Simulation summary

reduced-density amorphous InGaZnO4 (ρ = 4.75 g cm⁻³), O atom (bonded to 2 In and 1 Ga at 1.90 to 2.12 Å), defect-free, quenched sample 4 by r2SCAN meta-GGA (remark: such values missed their lab check; a learned potential made the glass) → ¹⁷O quadrupole coupling constant (C_Q) 5.68 MHz, asymmetry parameter η of the electric field gradient tensor 0.21